Calculated properties

Formula & System & Theory & Remark & Result \\
\hline
chlorinated monoclinic HfO2(-111), with 2.3 terminal Cl and 6.9 bridging Cl per nm² & MoOCl4 adsorbed, 1.31 nm² cell & transition-state theory on r²SCAN+rVV10 & not checked against measurements; includes the strain of a crowded layer & Arrhenius activation energy of molecular desorption (250 °C) 0.50 eV; log10 of the prefactor of molecular desorption in s⁻¹ (250 °C) 16.8; log10 of the rate constant of molecular desorption in s⁻¹ (150 °C) 10.8; log10 of the rate constant of molecular desorption in s⁻¹ (250 °C) 12.0; log10 of the rate constant of molecular desorption in s⁻¹ (350 °C) 12.7 \\
non-crystalline In–Ga–Zn oxide with [In]:[Ga]:[Zn] = 2:1:1 & O atom (bonded to 1 In, 1 Ga and 1 Zn; 3.30 Å from the defect) at an O vacancy (charge +2; the missing O was bonded to 1 In, 1 Ga and 2 Zn; nearest metals Zn at 1.9 Å, In at 2.4 Å, Zn at 2.8 Å, Ga at 2.8 Å and Ga at 3.6 Å) & HSE06 on r²SCAN geometries & such values missed their lab check; a learned potential made the glass; includes a lasting rearrangement of the glass & quadrupole coupling C_Q of ¹⁷O 5.89 MHz \\
the aqueous cleavage of the Ge-O bond of GeCl2(OH)-OGeH3 (a cluster model of GeO2) by F⁻ & 3 further explicit waters, etchant at 1 mol/L, associative path & ωB97M-V/C-PCM//B3LYP-D4 & this method missed its lab check & Gibbs energy of the reactant complex relative to the separated reactants (25 °C) 18.1 kJ/mol; Gibbs energy of the first transition state relative to the separated reactants (Ge-F forms, 25 °C) 21.9 kJ/mol; Gibbs energy of the first intermediate relative to the separated reactants (adduct, 25 °C) -21.0 kJ/mol; Gibbs energy of the second transition state relative to the separated reactants (Ge-O forms, 25 °C) -9.5 kJ/mol; Gibbs energy of the second intermediate relative to the separated reactants (adduct, 25 °C) -19.4 kJ/mol; Gibbs energy of the third transition state relative to the separated reactants (3 H transfers, 25 °C) 13.2 kJ/mol \\
GaN(0001) with a 3:4 ratio of adsorbed F to top-layer Ga & surface N atom (bonded to 4 Ga; 2.6 Å below the surface's top heavy atom; one of 5 alike) & r²SCAN on r²SCAN+rVV10 geometries & the slab has an unscreened polarization field & Bader charge of N (ground state) -1.60 e; Bader charge of N (with the core hole, counting its charge) -1.34 e \\
amorphous InGaZnO4 of low density (5.24 g/cm³) & Zn atom (bonded to 4 O; 2.76 Å from the defect) at an O vacancy (charge +2; the missing O was bonded to 3 In and 1 Zn; nearest metals In at 2.4 Å, In at 2.6 Å, Zn at 2.8 Å, In at 3.2 Å and Zn at 3.3 Å) & r²SCAN & not checked against measurements; a learned potential made the glass; includes a lasting rearrangement of the glass; without the cell's charged background, about 0.2 eV higher per unit of positive charge; with the core hole its sign may differ & initial-state Zn 1s binding-energy shift (relative to its element's mean in the defect-free film) 0.00 eV; initial-state Zn 1s binding-energy shift (relative to the same atom without the defect) 0.15 eV \\
glassy TiO$_{2}$ & one He atom & transition-state theory on rev-vdW-DF2 on r²SCAN+rVV10 geometries & not checked against measurements; a learned potential made the glass; uncertain by an order of magnitude or more; a real film may be far more permeable; in some cells what the saddle joins is unconfirmed, or the barrier is only a lower bound for its path & log10 of the permeability in mol/(m s Pa) (dilute gas, 25 °C, median over 5 cells) -36.6; log10 of the permeability in mol/(m s Pa) (dilute gas, 200 °C, median over 5 cells) -28.0; log10 of the permeability in mol/(m s Pa) (dilute gas, 400 °C, median over 5 cells) -23.6 \\
Rh thermal ALD on Rh(111) (precursor: Rh(C5H4Et)(CO)2, reactant: H$_{2}$O$_{2}$) & doses: 10 Pa for 2 s then 100 Pa for 10 s, with 5 s purges & a mean-field microkinetic model on rev-vdW-DF2 (worse than guessing on published processes) & this model missed its lab check; the model has no sink for the precursor's carbon, so any that stays limits growth; no sign that the precursor is stable; rests on which adsorbates are assumed to crowd each other; the precursor may go on decomposing, so the real window may end far lower; the film may be impure; by-products leave only because the model's crowding weakens their binding & highest temperature of the ALD window (scanned from 50 to 400 °C) 400 °C \\
α-cristobalite SiO2(101) with 4.9 NH2 per nm² & band of the C-H stretch of CH2 bonded to C and N (mixed with the antisymmetric C-H stretch of CH3 bonded to C; the higher in wavenumber of 2 such; one mode per cell) at the reacting site after the step N-H* + Hf(NEtMe)4 → N-Hf(NEtMe)3* + HNEtMe, 1.6 nm² cell & r²SCAN+rVV10 & one of several forms of this termination; the product may have lower forms & mean length of the stretching bonds 1.093 Å; Cartesian force constant between the bond's two atoms (along the bond) 29.5 eV/Å²; share of the named motion in the band 50 % \\